Simulation summary

crystal  symmetry  case  method  remark  result
CdZnTe2  R3m, #160  H at an interstitial site  the study of a defect in HSE06 (with r²SCAN+rVV10's lattice and size correction)  -  defect's donor level by HSE06, below the conduction-band bottom 0.69 eV; defect's acceptor level by HSE06, above the valence-band top 1.01 eV; defect's deepest level by HSE06, from the nearer band edge 0.69 eV; formation energy of interstitial H⁺ at the valence-band top, from H2 gas, by HSE06 1.23 eV
CuHgBeAlTe4  I-4  interstitial H  the study of a defect in HSE06 (with r²SCAN's lattice and size correction)  -  defect's donor level by HSE06, below the conduction-band bottom 1.31 eV; defect's acceptor level by HSE06, above the valence-band top 0.46 eV; defect's deepest level by HSE06, from the nearer band edge 0.46 eV; formation energy of interstitial H⁺ at the valence-band top, from H2 gas, by HSE06 1.40 eV
HgSnF6  R-3, #148  substitutional Y impurity at the Hg site  a hydrogen-like model (on r²SCAN+rVV10's band mass)  a hydrogen-like estimate  defect's donor level by HSE06, below the conduction-band bottom 0.12 eV; defect's deepest level by HSE06, from the nearer band edge 0.12 eV
K6Li3Al3Sb2As4  Ibam, #72  vacancy on the As sublattice  the study of a defect in HSE06 (with r²SCAN+rVV10's lattice and size correction)  -  defect's donor level by HSE06, below the conduction-band bottom 0.55 eV; distance of the As vacancy's deepest level from a band edge, by HSE06 0.55 eV
Se4S  C2, #5  H at an interstitial site  the study of a defect in HSE06 (with r²SCAN+rVV10's lattice and size correction)  -  defect's donor level by HSE06, below the conduction-band bottom 1.31 eV; defect's acceptor level by HSE06, above the valence-band top 0.89 eV; defect's deepest level by HSE06, from the nearer band edge 0.87 eV; formation energy of interstitial H⁺ at the valence-band top, from H2 gas, by HSE06 0.95 eV
Li3Mg3SbAs2  Imm2, #44  vacancy on the As sublattice  a hydrogen-like model (on r²SCAN+rVV10's band mass)  a hydrogen-like estimate  defect's donor level by HSE06, below the conduction-band bottom 0.03 eV
LiSrLaTeO6  Pc, #7  vacancy on the O sublattice  the study of a defect in HSE06 (with r²SCAN's lattice and size correction)  -  defect's donor level by HSE06, below the conduction-band bottom 3.08 eV; distance of the anion vacancy's deepest level from a band edge, by HSE06 2.48 eV
Te2S  C2, #5  H at an interstitial site  the study of a defect in HSE06 (with r²SCAN+rVV10's lattice and size correction)  -  defect's donor level by HSE06, below the conduction-band bottom 0.33 eV; defect's acceptor level by HSE06, above the valence-band top 1.02 eV; defect's deepest level by HSE06, from the nearer band edge 0.33 eV; formation energy of interstitial H⁺ at the valence-band top, from H2 gas, by HSE06 0.64 eV